First-principles data

Formula	Space group	Case	Theory	Remark	Result
oxygen vacancy (V_O) in amorphous indium zinc oxide with In:Zn = 1:2	-	156-atom supercell, sample 7, EF at the CBM, referenced to ½O2	r2SCAN	a learned potential made the glass; not checked against measurements	E_f + Em (lowest formation energy, long-range migration barrier), q = +2 2.40 eV
(2×1)-reconstructed Si(100) surface with one Si–OH and one Si–H per dimer, all Si–OH on the same side of the row	-	Zr atom (in C8H25N4Zr; bonded to 4 N, and to O of the surface) of reacted Zr(NMe2)4 (turned into C8H25N4Zr (with H from the slab, on O)), adsorption density 0.85 nm⁻²	r2SCAN ΔSCF on r2SCAN+rVV10 geometries	not checked against measurements; other products may be lower; less sure, as electrons probably drifted into a level that the hole pulls down; less sure for a transition metal in a compound	core-level Zr 3d5/2 binding-energy shift (relative to Zr bonded to 4 N in gaseous Zr(NMe2)4) -0.12 eV; final-state (screening) part of the Zr 3d5/2 shift (relative to Zr bonded to 4 N in gaseous Zr(NMe2)4) -1.05 eV
aqueous equilibrium [WOF5]⁻ + HF ⇌ [WF6(OH)]⁻	-	-	ωB97M-V/SMD//B3LYP-D4 with no outer waters	not checked against measurements, and ωB97M-V/SMD's mean absolute error on binding constants is 8.1 log units	decadic logarithm of Keq at 25 °C -11.9; standard free energy of reaction (ΔG°_r, 25 °C) 67.7 kJ mol⁻¹
isolated neutral Li–Mo diatomic system	-	most stable electronic state found, E = 0 for the dissociated atoms	scalar-relativistic PBE0	not checked against measurements	interaction energy at a separation of 1.4 Å 6.100 eV; interaction energy at a separation of 1.5 Å 4.703 eV; interaction energy at a separation of 1.6 Å 3.456 eV; interaction energy at a separation of 1.8 Å 1.594 eV; interaction energy at a separation of 2 Å 0.453 eV; interaction energy at a separation of 2.2 Å -0.227 eV
gas-phase dissociative electron attachment e⁻ + AlH(NHtBu) → Al(NHtBu) + H⁻	-	-	B2GP-PLYP-D3(BJ)//ωB97X-D3(BJ)	not checked against measurements	Eth (thermochemical, 0 K) 1.24 eV
clean strained Ge(001)-(2×1), ε∥ = −3.0%	-	reaction SiH4(g) → SiH3* + H* (dissociative adsorption) at the two atoms of one dimer (bare Ge and bare Ge), 2.41 nm² surface cell	rev-vdW-DF2//r2SCAN+rVV10	not checked against measurements	binding energy before reaction (negative if bound) -0.26 eV; reaction energy relative to the separated reactants -1.13 eV
tantalum metal	Im-3m	under equibiaxial tensile strain in the (110) plane, relaxed along the normal	r2SCAN	not checked against measurements; in r2SCAN an instability sets in before the peak	biaxial σ_ideal (true stress, first peak) 15.9 GPa; biaxial ε_eng at σ_peak 12 %; ideal strength normalized by the biaxial modulus 0.056
trimolybdenum silicide	Pm-3n	free-standing 0.78 nm thick (110) film, 9-layer slab, Si-terminated on both sides	r2SCAN	-	density of states at the Fermi level 0.559 states/(eV atom)